Computed values

Pt3Al in P-6m2 by HSE06 => average volume per atom 14.9 A^3/atom
Sc2Se2Te in R-3m by LDA => average volume per atom 24.8 A^3/atom
NiCu in Pmmn by PET-OMat-S (machine-learned potential) => average volume per atom 11.2 A^3/atom
Ta4Mo3 in P6/mmm by MS1 => average volume per atom 17.2 A^3/atom
Ge3Al5 in Cmmm by HSE06 (remark: doubtful: it relaxed to a cell whose proportions differ from the given one's by over 8%) => average volume per atom 17.2 A^3/atom
PdAu2In in P4/mmm by r2SCAN => average volume per atom 17.5 A^3/atom
molybdenum trisulfide (MoS3) in P63 by r2SCAN => average volume per atom 21.2 A^3/atom
CsScS2 in R-3m by LDA => average volume per atom 24.0 A^3/atom
ordered W0.5Mo0.5GeSi in Cm by SevenNet-0 (machine-learned potential) => average volume per atom 14.6 A^3/atom
Ag2Al in Cmc21 by HSE06 => average volume per atom 17.2 A^3/atom
Hf2Zr2Al3 in P6/mmm by LDA => average volume per atom 18.4 A^3/atom
AlGaNP in P1, +2.25% uniaxial strain along [100] by HSE06 => average volume per atom 15.4 A^3/atom
Sn7S2Se2Te3 in C2/m by MACE-MPA-0 (machine-learned potential) => average volume per atom 29.2 A^3/atom
Mg2Sb2O7 in C2/m by r2SCAN => average volume per atom 13.6 A^3/atom
BaHfAs2O8 in C2/m by PBEsol => average volume per atom 15.8 A^3/atom
NbRhNi in P63/mmc by PBEsol => average volume per atom 13.7 A^3/atom
In6AsSb5 in P3m1 by PET-OMAD-S (machine-learned potential) => average volume per atom 33.5 A^3/atom
ZnAlBiTe in Cm by r2SCAN => average volume per atom 30.4 A^3/atom
Ga2AlN2As in P3m1, at 4 GPa by PBEsol => average volume per atom 13.8 A^3/atom
LaSc2Ga2N5 in R-3m by r2SCAN => average volume per atom 11.8 A^3/atom
CsMg4PAs2 in P4/mmm, at 3 GPa by vdW-DF3-opt1 => average volume per atom 23.6 A^3/atom
Ti3NiPd2Ge3 in Amm2, [100] axis strained uniaxially by +1.5% by HSE06 => average volume per atom 14.9 A^3/atom
Cd2SO in P-4m2 by PBEsol => average volume per atom 20.1 A^3/atom
ordered WSi1.75Ge0.25 in Imm2 by PET-OMAD-S (machine-learned potential) => average volume per atom 13.6 A^3/atom